LDA run on Pb2 S1 Sn1 Te2 in P3̄m1, no. 164 finished: orientationally averaged effective hole mass (harmonic average) = 0.096 m_e
vdW-DF run on Ba1 Cs2 F4 in I4/mmm, no. 139 (remark: doubtful) finished: orientationally averaged effective hole mass (harmonic average) = 6.155 m_e